Simulation summary

Calculations on Cd4SeSTe2 [Pm, No. 6] with r²SCAN yield a theoretical band gap of 0.52 eV.
With r²SCAN, we obtain for a (110) slab of IrCuAl2 [Cmme, No. 67] (d_slab = 4.3 Å) a theoretical band gap of 0.00 eV.
With r2SCANh, we obtain for Cs3RbAu2P2 [Pm, No. 6] a theoretical band gap of 1.44 eV.
With TM, we obtain for a (010) slab of MgCdZn3Te5 [Imm2, No. 44] (d_slab = 8.8 Å) a theoretical band gap of 1.98 eV.
Calculations on SrAu3 [R-3m, No. 166] with WC yield a theoretical band gap of 0.00 eV.
With HISS, we obtain for LaTeO4F [C2/m, No. 12] a theoretical band gap of 6.17 eV.
With HISS, we obtain for a (100) slab of β-KBH4 (d_slab = 9.3 Å) a theoretical band gap of 7.10 eV.
Calculations on a (110) slab of In2AlP3 [Cmc2_1, No. 36] (d_slab = 11.9 Å) with r²SCAN yield a theoretical band gap of 1.99 eV.